1. HfSnSi₂O₈ (space group C2/m, monoclinic): r2SCAN50 calculated band gap 8.43 eV